{"formula": "MnRhAsO", "sg": "P4/nmm", "xc": "BEEF-vdW", "electronic density of states near the Fermi level (within about 0.4 eV) [states/eV per atom]": 0.297, "maximum site-projected spin moment [μB]": 4.039}
{"formula": "MnGaGe(001) slab", "sg": "I4/mmm", "case": "11.5 Å film", "xc": "HSE12s", "calculated energy gap [eV]": 0.00}